{"compound": "Cu (111), bare", "system": "reaction RuO4 → RuO3* + O* at a full inhibitor layer of butyl(dimethylamino)dimethylsilane (bound by SiMe2(nBu)(NMe2) → SiC8H20N* + ½ H2; 1.3 per nm²), 1.48 nm² supercell, gas pressure 10 Pa", "method": "transition-state theory on optB88-vdW//r2SCAN+rVV10", "remark": "not checked against measurements; the product can fall back, so it assumes a further step that takes 1 s; with estimated vibrations", "log10(r_net / s⁻¹) per site at 150 °C, competing reactions neglected": -13.1, "log10(r_net / s⁻¹) per site at 250 °C, competing reactions neglected": -10.5, "log10(r_net / s⁻¹) per site at 350 °C, competing reactions neglected": -8.7}
{"compound": "clean TiN (100) facet", "system": "reaction [CH3O]* + Mo(CO)6 → [CH3O]Mo(CO)5* + CO at a full inhibitor layer of trimethoxy(propyl)silane (bound by Si(nPr)(OMe)3 → SiC5H13O2* + CH3O*; 1.7 per nm²), 1.78 nm² supercell, gas pressure 10 Pa", "method": "transition-state theory on optB88-vdW//r2SCAN+rVV10", "remark": "not checked against measurements; an unconfirmed saddle; the separated products may be too high; with estimated vibrations", "log10(r_net / s⁻¹) per site at 150 °C, competing reactions neglected": -7.2, "log10(r_net / s⁻¹) per site at 250 °C, competing reactions neglected": -6.2, "log10(r_net / s⁻¹) per site at 350 °C, competing reactions neglected": -5.5}
{"compound": "Si(100)-(2×1) surface with one OH and one H per dimer and all OH groups aligned on one side of the row", "system": "reaction O-H* + RuCp2 → O-Ru(C5H5)* + CpH (RuCp2 = bis(cyclopentadienyl)ruthenium), 1.18 nm² supercell, gas pressure 10 Pa", "method": "transition-state theory on HSE06-D3(BJ)//r2SCAN+rVV10", "remark": "r2SCAN+rVV10 missed its lab check on sticking probabilities; an upper limit; with estimated vibrations", "log10(r_net / s⁻¹) per site at 150 °C, competing reactions neglected": -18.0, "log10(r_net / s⁻¹) per site at 250 °C, competing reactions neglected": -14.4, "log10(r_net / s⁻¹) per site at 350 °C, competing reactions neglected": -12.1, "log10(r_net / s⁻¹) per site at 450 °C, competing reactions neglected": -10.5}
{"compound": "amorphous HfO2 with 6.7 OH per nm²", "system": "reaction [C7H5O2]* + Hf(NMe2)4 → NMe2* + [C7H5O2]Hf(NMe2)3* (Hf(NMe2)4 = tetrakis(dimethylamido)hafnium) at a full inhibitor layer of benzoic acid (bound by PhCOOH + OH* → C7H5O2* + H2O; 5.0 per nm²), 1.19 nm² cell, gas at 10 Pa", "method": "transition-state theory on optB88-vdW//r2SCAN+rVV10", "remark": "not checked against measurements; from a constrained structure, not a true saddle; one patch of a glass that a learned potential made; the final products' energy is unknown; with estimated vibrations", "log10(r_net / s⁻¹) per site at 150 °C, competing reactions neglected": -78.5, "log10(r_net / s⁻¹) per site at 250 °C, competing reactions neglected": -65.0, "log10(r_net / s⁻¹) per site at 350 °C, competing reactions neglected": -55.8}
{"compound": "Ru (0001), bare", "system": "reaction Ru(tmm)(CO)3 → Ru(tmm)(CO)2* + CO* (Ru(tmm)(CO)3 = tricarbonyl(trimethylenemethane)ruthenium) at a full inhibitor layer of FC6H4NH2 (bound by FC6H4NH2 → C6H5NF* + ½ H2; 2.5 per nm²), 1.57 nm² supercell, gas pressure 10 Pa", "method": "transition-state theory on rev-vdW-DF2//r2SCAN+rVV10", "remark": "not checked against measurements; from a constrained structure, not a true saddle; the inhibitors move aside, over an unknown barrier; the top may be a constrained point on the way into the layer; with estimated vibrations", "log10(r_net / s⁻¹) per site at 150 °C, competing reactions neglected": -17.5, "log10(r_net / s⁻¹) per site at 250 °C, competing reactions neglected": -14.4, "log10(r_net / s⁻¹) per site at 350 °C, competing reactions neglected": -12.4}
{"compound": "α-cristobalite SiO2(101) with 4.9 Cl per nm²", "system": "reaction MoOCl4 → MoOCl4(Cl)* (in which the surface's Si-Cl bond parts, with what it took from the surface in brackets), 1.63 nm² cell, gas at 10 Pa", "method": "transition-state theory on optB88-vdW//r2SCAN+rVV10", "remark": "r2SCAN+rVV10 missed its lab check on sticking probabilities; the product can fall back, so it assumes a further step that takes 1 s", "log10(r_net / s⁻¹) per site at 150 °C, competing reactions neglected": -11.3, "log10(r_net / s⁻¹) per site at 250 °C, competing reactions neglected": -10.8, "log10(r_net / s⁻¹) per site at 350 °C, competing reactions neglected": -11.3, "log10(r_net / s⁻¹) per site at 450 °C, competing reactions neglected": -11.6}
{"compound": "(2×1)-O/Mo(110) with 1/2 ML of O at 3-fold sites", "system": "reaction MoO2Cl2 → MoO2Cl* + Cl*, 1.12 nm² supercell, gas pressure 10 Pa", "method": "transition-state theory on rev-vdW-DF2//r2SCAN+rVV10", "remark": "this method missed its lab check on sticking probabilities; a bond of the adsorbed molecule is much longer than in the gas; a lower path may exist; its electronic state is in doubt; other bonds change too; the path was followed in a higher electronic state; the product can fall back, so it assumes a further step that takes 1 s", "log10(r_net / s⁻¹) per site at 150 °C, competing reactions neglected": 0.3, "log10(r_net / s⁻¹) per site at 250 °C, competing reactions neglected": 0.3, "log10(r_net / s⁻¹) per site at 350 °C, competing reactions neglected": 0.3, "log10(r_net / s⁻¹) per site at 450 °C, competing reactions neglected": 0.1}
{"compound": "hydroxylated h-La2O3(0001) with 10.0 OH nm⁻²", "system": "reaction [C6H6N]* + MoCl5 → Cl* + [C6H6N]MoCl4 at a full inhibitor layer of aniline (bound by aniline + OH* → C6H6N* + H2O; 3.3 per nm²), less one molecule per cell,, 1.20 nm² supercell, gas pressure 10 Pa", "method": "transition-state theory on HSE06-D3(BJ)//r2SCAN+rVV10", "remark": "not checked against measurements; in the adsorbed product the ligand only bridges to the surface; its electronic state is in doubt; the adsorbed precursor is ionized, so this holds only at about one per cell; the slab has a lower form; the surface has many forms, and lower ones may exist; with estimated vibrations", "log10(r_net / s⁻¹) per site at 250 °C, competing reactions neglected": 4.1, "log10(r_net / s⁻¹) per site at 400 °C, competing reactions neglected": 4.1, "log10(r_net / s⁻¹) per site at 550 °C, competing reactions neglected": 4.0}
{"compound": "hydroxylated monoclinic ZrO2 (-111) surface with a bridging OH density of 4.5 nm⁻²", "system": "reaction Zr(NMe2)4 → Zr(NMe2)4* (between the inhibitors; Zr(NMe2)4 = tetrakis(dimethylamido)zirconium) at a full inhibitor layer of butanethiol (bound by BuSH + OH* → C4H9S* + H2O; 3.0 per nm²), less one molecule per cell,, 1.33 nm² supercell, gas pressure 10 Pa", "method": "transition-state theory on rev-vdW-DF2//r2SCAN+rVV10", "remark": "not checked against measurements; a lower path may exist; from a constrained structure, not a true saddle; the product can fall back, so it assumes a further step that takes 1 s; the top may be a constrained point on the way into the layer; with estimated vibrations", "log10(r_net / s⁻¹) per site at 150 °C, competing reactions neglected": -5.0, "log10(r_net / s⁻¹) per site at 250 °C, competing reactions neglected": -8.1, "log10(r_net / s⁻¹) per site at 350 °C, competing reactions neglected": -10.2}
{"compound": "Si0.5Ge0.5(100)-(2×1), with one H on each dimer atom", "system": "reaction Ge-H* + PH2(tBu) → Ge-PH2* + isobutane (PH2(tBu) = (tert-butyl)phosphine), 1.22 nm² cell, gas at 10 Pa", "method": "transition-state theory on optB88-vdW//r2SCAN+rVV10", "remark": "r2SCAN+rVV10 missed its lab check on sticking probabilities; a lower path may exist; a structure isn't fully relaxed; one random arrangement of the alloy; with estimated vibrations", "log10(r_net / s⁻¹) per site at 150 °C, competing reactions neglected": -26.7, "log10(r_net / s⁻¹) per site at 250 °C, competing reactions neglected": -21.6, "log10(r_net / s⁻¹) per site at 350 °C, competing reactions neglected": -18.1, "log10(r_net / s⁻¹) per site at 450 °C, competing reactions neglected": -15.6}
{"compound": "W (110), bare", "system": "reaction AlMe2(OiPr) → AlC4H10O* + CH3* (AlMe2(OiPr) = isopropoxodimethylaluminium) at a full inhibitor layer of butanethiol (bound by BuSH → C4H9S* + ½ H2; 6.1 per nm²), 1.48 nm² supercell, gas pressure 10 Pa", "method": "transition-state theory on r2SCAN+rVV10", "remark": "not checked against measurements; from a constrained structure, not a true saddle; the final products' energy is unknown; the inhibitors move aside, over an unknown barrier; the top may be a constrained point on the way into the layer; with estimated vibrations", "log10(r_net / s⁻¹) per site at 150 °C, competing reactions neglected": -37.3, "log10(r_net / s⁻¹) per site at 250 °C, competing reactions neglected": -30.7, "log10(r_net / s⁻¹) per site at 350 °C, competing reactions neglected": -26.2}
{"compound": "a-Al2O3 (7.2 OH/nm²)", "system": "reaction [C6H5N]H* + InMe3 → [C6H5N]InMe2* + CH4 (InMe3 = trimethylindium) at a full inhibitor layer of aniline (bound by aniline + OH* → C6H6N* + H2O; 4.5 per nm²), less one molecule per cell,, 1.11 nm² supercell, gas pressure 10 Pa", "method": "transition-state theory on r2SCAN+rVV10", "remark": "not checked against measurements; one patch of a glass that a learned potential made; the slab has a lower form; with estimated vibrations", "log10(r_net / s⁻¹) per site at 150 °C, competing reactions neglected": -5.6, "log10(r_net / s⁻¹) per site at 250 °C, competing reactions neglected": -4.8, "log10(r_net / s⁻¹) per site at 350 °C, competing reactions neglected": -4.3}